{"compound": "Ru2Te", "space_group": "P63/mmc", "method": "GGA-PBEsol", "remark": "without LO-TO splitting", "highest Γ-point phonon frequency [cm^-1]": 208}
{"compound": "RuZn", "space_group": "Pm3̄m, No. 221", "method": "SevenNet-l3i5 (machine-learned potential)", "remark": "without LO-TO splitting", "highest Γ-point phonon frequency [cm^-1]": 171}
{"compound": "YScO4", "space_group": "Cm", "method": "SevenNet-0 (machine-learned potential)", "remark": "without LO-TO splitting", "highest Γ-point phonon frequency [cm^-1]": 679}
{"compound": "Al₂GaP₃", "space_group": "P3m1, No. 156", "system": "+0.8% uniaxial strain along [0001]", "method": "MACE-MPA-0 (machine-learned potential)", "remark": "without LO-TO splitting", "highest Γ-point phonon frequency [cm^-1]": 432}
{"compound": "CrMnP₂", "space_group": "P6₃/mmc, No. 194", "method": "GGA-PBEsol", "remark": "without LO-TO splitting", "highest Γ-point phonon frequency [cm^-1]": 443}
{"compound": "C₅H₅Br₂N", "space_group": "Pca2₁, No. 29", "system": "at 4.5 GPa", "method": "r2SCAN+D3(BJ)", "remark": "without LO-TO splitting", "highest Γ-point phonon frequency [cm^-1]": 3258}
{"compound": "Pb₃Se₂Te₃Zn₂", "space_group": "Immm, No. 71", "method": "MACE-MPA-0 (machine-learned potential)", "remark": "without LO-TO splitting", "highest Γ-point phonon frequency [cm^-1]": 149}
{"compound": "CoPtRuTa", "space_group": "Pmmm, No. 47", "method": "SevenNet-0 (machine-learned potential)", "remark": "without LO-TO splitting", "highest Γ-point phonon frequency [cm^-1]": 193}